Simulation summary

- NiSi(010) (clean surface, Pnma indexing, b = shortest axis), surface Ni atom (bonded to H and 3 Si, and to Si of the adsorbate; 0.2 Å above the adsorbate-free surface's top heavy atom) beside intact adsorbed SiH2, 0.89 nm⁻² coverage: r2SCAN+rVV10 (remark: the thin slab distorts; the surface is metastable, as it has a lower form; at best metastable, as a reacted form is lower; a bond of the surface opens) d_Ni-H 1.63 Å, minimum bond distance r_min(Ni–Si) 2.21 Å, maximum bond distance r_max(Ni–Si) 2.33 Å, Ni–Si bond length to the adsorbate 2.27 Å